With r²SCAN, we obtain for Y10NiZn3 (space group P63/mmc) an absolute value of eQV_zz/h at the zinc nucleus of 9.89 MHz and a highest pure quadrupole resonance frequency of zinc of 2.92 MHz.
With r²SCAN, we obtain for Ba2CuAu6Ge (space group R-3m) an absolute value of eQV_zz/h at the copper nucleus of 15.4 MHz, a highest pure quadrupole resonance frequency of copper of 7.70 MHz, a zz component of the Ge electric-field-gradient tensor in its principal axis system of 2.97 ×10²¹ V/m², a Ge-site field-gradient asymmetry parameter of 0.02, an absolute value of eQV_zz/h at the germanium nucleus of 14.1 MHz and a highest pure quadrupole resonance frequency of germanium of 2.35 MHz.